## Al_N in the TiN(001)–m-ZrO2(010)–TiN(001) capacitor stack with 5.5 surplus O per nm², at interface 1, 2.0 Å from the electrode's outer plane, bonded to 5 Ti, 9.2×10¹³ per cm²
LAK results
remark: one site in one model; the defect moves or rebonds away from this site; includes another atom's leaving its site; not checked against measurements
formation energy at the electrode's Fermi level (against fcc Al and N2 molecules): -1.91 eV

## Si(100)-(2×1), with one H on each dimer atom, etch step H(g) → H (on its neighbour Ge), with the surface's Si-Ge parted (the first reaction of H• near the Si-Ge back bond of (*Ge)2(*GeH)SiH; Ge in place of three of the site's Si neighbours), 1.18 nm² cell
r2SCAN+rVV10 results
remark: this method missed its lab check on barriers; another bond may react more easily; no saddle was found; semilocal DFT tends to lower or remove radicals' barriers
activation barrier (from the start of the path): 0.00 eV

## CuAl [C2/m], Ni on Al's site, the 4i Al site whose nearest neighbor is Cu at 2.43 Å, cell with β = 125°
LAK + defect scattering theory results
remark: not checked against measurements
residual resistivity in the dilute limit (averaged over directions): 7.20 μΩ cm per at.%

## amorphous 1:3:6 indium-gallium-zinc oxide, Ga atom (neighbours O at 1.78, 1.90, 1.93 and 1.97 Å; nearest metal Ga at 2.84 Å; 2.37 Å from the defect) at an O vacancy (charge +2; the missing O was bonded to 1 Ga and 2 Zn; nearest metals Zn at 1.9 Å, Ga at 2.4 Å, Zn at 2.5 Å, Ga at 2.8 Å and Zn at 3.6 Å)
HSE06 on r2SCAN geometries results
remark: such values missed their lab check; a learned potential made the glass; the sign means little, as η is near 1
quadrupole coupling C_Q of ⁷¹Ga: 30.8 MHz
field-gradient asymmetry η: 0.98

## Sb substituting for one Nb atom at a depth of 1.2 Å in Si-terminated NbSi2(10-12), Sb shifts off the site during geometry optimization
r2SCAN+rVV10 on rescaled rev-vdW-DF2 geometries results
remark: the same calculation in rev-vdW-DF2 missed its lab check on pure metals; reference state: metastable, as a structure with a displaced host atom lies lower
segregation energy (from the like site 4.1 Å deep, negative if this site is favored): -3.35 eV

## amorphous In-Ga-Zn oxide (In:Ga:Zn = 1:1:2), In atom (bonded to 6 O; 2.99 Å from the defect) at interstitial H (charge -1; as a hydroxyl; nearest metals Zn at 2.3 Å, Zn at 2.3 Å, Ga at 2.5 Å, Ga at 2.8 Å and In at 3.0 Å)
r2SCAN results
remark: such values missed their lab check, which had only other elements; a learned potential made the glass; metals trap two of the electrons, and in HSE06 such forms are almost never as stable as charge +1
quadrupole coupling C_Q of ¹¹⁵In: -196 MHz
field-gradient asymmetry η: 0.78

## CoSi2 [Fm-3m], substitutional nickel on the cobalt site
r2SCAN + defect scattering theory results
remark: not checked against measurements
residual resistivity in the dilute limit: 0.581 μΩ cm per at.%

## amorphous HfO2 surface with an OH density of 6.7 nm⁻², reaction [C5H13O2Si]* + Ru(tmm)(CO)3 → [C5H13O2Si]Ru(tmm)(CO)2* + CO (Ru(tmm)(CO)3 = tricarbonyl(trimethylenemethane)ruthenium) at a full inhibitor layer of trimethoxy(propyl)silane (bound by Si(nPr)(OMe)3 + H* → SiC5H13O2* + CH4O; 2.5 per nm²), 1.19 nm² supercell, gas pressure 10 Pa
transition-state theory on ωB97M-V//r2SCAN+rVV10 results
remark: not checked against measurements; one patch of a glass that a learned potential made; with estimated vibrations
log10 of the net rate per site in s⁻¹, ignoring competing reactions (150 °C): -14.1
log10 of the net rate per site in s⁻¹, ignoring competing reactions (250 °C): -11.5
log10 of the net rate per site in s⁻¹, ignoring competing reactions (350 °C): -9.7